| compound | symmetry | lab value | theory | result |
|---|---|---|---|---|
| hexagonal lithium zinc antimonide | #186 | density 5.222 g/cm³ (GaGeLi type) | r2SCAN+rVV10 | density ρ 5.38 g/cm³; energy above the lowest-energy combination of other phases -52 meV per atom; atomization energy per atom 2.47 eV per atom |
| tetragonal TlCl3 (thallic chloride) | #139 | TlCl3 (C2/m): cohesive energy 2.23 eV per atom (heats of formation); TlCl3 (monoclinic, C2/m): density 4.7 g/cm³ | r2SCAN+rVV10 | density ρ 4.50 g/cm³; energy above the lowest-energy combination of other phases 96 meV per atom; atomization energy per atom 2.41 eV per atom |
| monoclinic In2Te2Se | #9 | - | r2SCAN meta-GGA | density ρ 5.31 g/cm³; energy above the lowest-energy combination of other phases 8 meV per atom; atomization energy per atom 2.90 eV per atom |
| WReAl | P4/nmm | - | r2SCAN meta-GGA | density ρ 14.77 g/cm³; energy above the lowest-energy combination of other phases 172 meV per atom; atomization energy per atom 6.46 eV per atom; DOS at E_F 0.46 per eV per atom |